We ran PBEsol on W2Co3Mo3 in C2 (remark: doubtful: the cell and its end members may not have kept one structure) and found that its energy of mixing from WMo3 and WCo3 in the P2/m structure is 169.7 meV/atom.